[r2SCAN] NaBa2Fe2N3 (C2/c) (remark: doubtful): formation enthalpy = -0.57 eV atom⁻¹
[r2SCAN] TiW2CrN4 (P3m1), -3.6% biaxial strain in the (0001) plane: density of states N(E) averaged over approximately EF ± 0.4 eV = 0.465 states/eV per atom, total energy per atom referenced to zero strain = 65.93 meV per atom, average in-plane stress (tensile positive) = -32.07 GPa
[MACE-MPA-0 (machine-learned potential)] H₆LiMnNa₂ (#164): c11 = 61.33 GPa, c12 = 20.20 GPa, c13 = -5.49 GPa, c33 = 72.10 GPa, c44 = -1.57 GPa
[MACE-MPA-0 (machine-learned potential)] UNi4Al (F-43m), +1% biaxial strain in the (001) plane: mean atomic volume = 13.8 A^3/atom